## Co2Cu4AgAl in Pmm2, no. 25
BEEF-vdW results
remark: doubtful: it includes the strain energy of another functional's geometry
mixing enthalpy with respect to Pmm2 Co2Cu5Al and Pmm2 Co2Ag5Al: 37.43 meV per atom